{"compound": "free pair of neutral calcium and manganese atoms", "system": "lowest state identified, spin-unrestricted SCF", "method": "scalar-relativistic r2SCAN", "remark": "spin-contaminated, so the true ground state's may differ", "number of unpaired electrons (n_α − n_β) at r = 1.8 Å": 3, "number of unpaired electrons (n_α − n_β) at r = 2 Å": 3, "number of unpaired electrons (n_α − n_β) at r = 2.2 Å": 3, "number of unpaired electrons (n_α − n_β) at r = 2.4 Å": 5, "number of unpaired electrons (n_α − n_β) at r = 2.6 Å": 5, "number of unpaired electrons (n_α − n_β) at r = 2.8 Å": 5}
{"compound": "gas-phase reaction ZrBr4 → ZrBr3 + Br", "method": "r2SCAN-D4//PBE0-D3(BJ)", "remark": "not checked against measurements", "ΔH_diss(298 K) of the bond [kJ mol⁻¹]": 413.0}